TiAu2Zn2 (Cmcm), (010)-oriented surface, thickness t = 8.6 Å; r²SCAN; avg. NN distance r_NN 2.689 Å; extent of the slab's atomic coordinates along the surface normal 7.052 Å; minimum nearest-neighbour distance 2.662 Å
ordered Ta7W0.5Mo0.5 (P4/mmm), neutral tungsten antisite on the tantalum site (site 4 of 5), 32-atom supercell; PBEsol; DOS within ~0.4 eV of E_F 1.154 states/eV per atom
ScZrIn (I4mm), (100)-oriented surface, thickness t = 8.2 Å; vdW-DF2; calculated E_g 0.0 eV
LaIr2GeP (P4/nmm), neutral P vacancy, 30-atom cell, from the pure elements; PBEsol; defect formation energy 3.5 eV
Ba2Sr2Zn3F14 (P3); r²SCAN; electron effective mass 0.58 m_e
Fe7GaAl4 (P-3m1), (10-10)-oriented surface, thickness t = 10.5 Å; HSE06 (remark: doubtful: it includes the strain energy of another functional's geometry); surface energy γ 1.9 J/m^2
MnCl4 (C2/c), neutral chlorine self-interstitial, 30-atom supercell; rVV10; total magnetization of the cell 19 μB; largest on-site spin moment 3.432 μB
AlB2 (P6/mmm), substitutional titanium impurity at the aluminum site, on 1 of 24 sublattice sites; PBEsol (remark: doubtful); substitution energy E_sub -2.6 eV